DFT results

compound & case & method & remark & electronic energy of the product complex relative to the isolated reactants [kJ mol⁻¹] \\
\hline
breaking of the Ga-As bond in a cluster model of GaAs, Ga(OH)$_2$(H$_2$O)-AsH$_2$, on reaction with HF in the aqueous phase & 1 M etchant, 2 more waters treated explicitly, bond from the metal to the incoming group forms first & ωB97M-V/SMD//B3LYP-D4 & this method missed its lab check; includes the metal's uptake of water; the metal may hold too few waters & -62.0 \\
aqueous Si(SiH$_3$)F$_2$-H + NH$_2$O⁻ reaction (Si-H cleavage, Si cluster model) & with 3 extra explicit water molecules and 1 M etchant, via an associative route & ωB97M-V/SMD//B3LYP-D4 & this method missed its lab check & -188.2 \\
the aqueous cleavage of the Si-Ge bond of Si(GeH3)(OH)2-GeH3 (a cluster model of SiGe) by water & 6 further explicit waters, in pure water, associative path & ωB97M-V/SMD//B3LYP-D4 & this method missed its lab check & -134.3 \\
aqueous reaction SiF$_3$-OH + H$_2$PO$_4$⁻ (Si–O bond scission) & with 3 extra explicit water molecules and 1 M etchant, via an associative route & ωB97M-V/SMD//B3LYP-D4 & this method missed its lab check & -34.9 \\
H$_3$O⁺-assisted Si–O bond cleavage by HF in the low-k organosilicate cluster model Si(OSiH$_3$)$_2$(CH$_3$)-OSiH$_3$ in aqueous solution & 1 M pre-complexed etchant, +3 explicit H2O, associative route & ωB97M-V/SMD//B3LYP-D4 & this method missed its lab check & -51.9 \\
H$_3$PO$_4$-mediated Si–Ge bond hydrolysis in SiH(OH)$_2$–GeH$_3$ (SiGe cluster model) in water & with 3 extra explicit water molecules and 1 M etchant, via an associative route & ωB97M-V/SMD//B3LYP-D4 & this method missed its lab check & -131.2 \\
aqueous reaction Si(NHSiH$_3$)(NH$_2$)$_2$-NH$_2$ + HF + HCl (Si–N cleavage, silicon nitride cluster model) & 1 M pre-complexed etchant, +3 explicit H2O, associative route & ωB97M-V/SMD//B3LYP-D4 & this method missed its lab check & -246.6 \\
cleavage of the Sn-O bond of a Sn(CH$_3$)(OH)$_2$-OSn(OH)$_2$CH$_3$ model cluster (tin-oxo resist) by the anion HF$_2$⁻ in water & 1 M etchant, 3 more waters treated explicitly, bond from the metal to the incoming group forms first & ωB97M-V/SMD//B3LYP-D4 & this method missed its lab check; includes the metal's uptake of water; the metal may hold too few waters; forms with a further bridge, which can be much lower, were left out & -132.2 \\
the aqueous cleavage of the Si-O bond of SiF3-OSi(OH)3 (a cluster model of SiO2) by H3PO4 & no further explicit waters, etchant at 1 mol/L, associative path & ωB97M-V/SMD//B3LYP-D4 & this method missed its lab check & -21.3 \\